Crystal	Space group	System	Functional	Remark	Result
Ni-Cu compound NiCu3	Pm-3m, no. 221	dilute-limit Co incorporation	DFT (r2SCAN)	it replaces Cu; with a chemical potential of 0.0 eV for the replaced atom	solution energy relative to the elemental solute 0.31 eV
M-LiTa3O8	-	Mn incorporated on the Li sublattice	r2SCAN with HSE06 band edges	further charges may be stable	ZPL energy for electron capture by the +2 charge state 2.56 eV; d_FC (electron capture, initial charge state +2) 1.14 eV; average phonon energy for electron capture in charge state +2 69 meV; lower limit on the Huang–Rhys factor for electron capture by a center of charge +2 16.4; classical energy barrier to non-radiative electron capture by the defect in charge state +2 0.44 eV; emission peak energy for radiative electron capture in charge state +2 1.42 eV
cadmium telluride (CdTe)	-	F hopping between interstitial positions, zinc-blende, singly negative	CCSD(T) embedded in RPA+	this method missed its lab check	energy barrier for migration in three dimensions 1.00 eV
BeCN2	I-4m2	Fe on Be's site	r2SCAN with HSE06 band edges	further charges may be stable	N_unpaired (q = +1) 5; N_unpaired (q = 0) 4; N_unpaired (q = -1) 3; N_unpaired (q = -2) 2; N_unpaired (q = -3) 5
InSbS3	Pnma, no. 62	Sb vacancy	r2SCAN+rVV10 with HSE06 band edges	further charges may be stable	ZPL energy for electron capture by the -2 charge state 1.33 eV; d_FC (electron capture, initial charge state -2) 0.34 eV; average phonon energy for electron capture in charge state -2 22 meV; lower limit on the Huang–Rhys factor for electron capture by a center of charge -2 15.6; classical energy barrier to non-radiative electron capture by the defect in charge state -2 0.73 eV; emission peak energy for radiative electron capture in charge state -2 0.99 eV
wurtzite GaN	P63mc, no. 186	pair made of Fe incorporated on the Ga sublattice and Mg incorporated on the Ga sublattice	hybrid DFT (HSE06)	-	net magnetic moment of the defect with charge 0 4 μB; net magnetic moment of the defect with charge -1 5 μB
scandium telluride (Sc9Te2)	Cmc21, no. 36	neutral Sc vacancy, 4a site (0, 0.18, 0.37), Sc-rich conditions	DFT (r2SCAN)	-	E_form 1.43 eV
barium zinc fluoride (BaZnF4)	Cmc21, no. 36	K incorporated on the Ba sublattice	r2SCAN with HSE06 band edges	further charges may be stable	N_unpaired (q = 0) 1; N_unpaired (q = -1) 0.00